DFT results

r2SCAN+rVV10 run on (101) face of α-cristobalite (SiO2) bearing 4.9 single silanols (≡Si–OH) per square nanometre, reaction O-W(NtBu)2(NMe2)* + H2O → O-W(NtBu)(NHtBu)(NMe2)(OH)* (addition across a double bond; following O-H* + W(NtBu)2(NMe2)2 → O-W(NtBu)2(NMe2)* + HNMe2; the grafted W is bonded to one O of the surface), computational cell spanning 1.63 nm^2 finished: vacuum-referenced highest occupied level of the unreacted slab = -5.58 eV, slab ε_LUMO referenced to the vacuum level (before reaction) = -1.39 eV, Δμz per cell at the TS relative to the surface before reaction (z along the outward normal) = 0.11 e Å